Compound; Space group; Case; Theory; Remark; Result
monoclinic TiGa2F8; C2/m; -; PBEsol; -; "hole effective mass mh* harmonically averaged over directions 1.115 m_0; G_Hill 22.53 GPa; Hill Young's modulus EH 59.11 GPa; isotropic Poisson ratio (VRH) 0.312; longitudinal wave velocity of the polycrystalline aggregate 4.659 km/s"
triclinic Ge4Se5O3; P1; -; vdW-DF-cx; doubtful; hole effective mass mh* harmonically averaged over directions 1.751 m_0
rhombohedral In2Al3P4Sb; R3m; -; PBEsol; -; "hole effective mass mh* harmonically averaged over directions 0.261 m_0; G_Hill 35.63 GPa; Hill Young's modulus EH 91.32 GPa; C11 123.4 GPa; C12 45.25 GPa"
monoclinic Ga6Te2Se3S; Cm; two-dimensional crystal, layer number N = 1; PBEsol+D3(BJ); -; hole effective mass mh* harmonically averaged over directions 0.471 m_0
hexagonal CsRbNaAs; P63mc; -; HSEsol; doubtful; hole effective mass mh* harmonically averaged over directions 0.989 m_0
orthorhombic Pb4Sn2S2TeSe3; Amm2; -; PBEsol; doubtful: the gap is so narrow that the bands may be inverted; hole effective mass mh* harmonically averaged over directions 0.251 m_0
trigonal Ti2SnO6; P-31m; -; optPBE-vdW; -; hole effective mass mh* harmonically averaged over directions 1.387 m_0
rhombohedral Sn2BiSbSe6; R3; -; EV93; doubtful: the gap is so narrow that the bands may be inverted; hole effective mass mh* harmonically averaged over directions 0.242 m_0
orthorhombic NdBr3 (neodymium tribromide); Cmcm; two-dimensional crystal, layer number N = 1; HSE06+D3(BJ); -; "hole effective mass mh* harmonically averaged over directions 0.595 m_0; largest single-site spin moment (m_max) 2.850 μ_B"
monoclinic Al8AsP3Sb4; C2; -; HSE06; -; "hole effective mass mh* harmonically averaged over directions 0.311 m_0; ΔE_mix vs. I-42d Al2AsSb and I-42d Al2PSb 1.378 meV atom⁻¹"
triclinic NaTePO5; P-1; -; r2SCAN; doubtful; hole effective mass mh* harmonically averaged over directions 1.157 m_0
orthorhombic InSb3S6; Cmc21; two-dimensional crystal, 2 ML; r2SCAN; -; hole effective mass mh* harmonically averaged over directions 1.053 m_0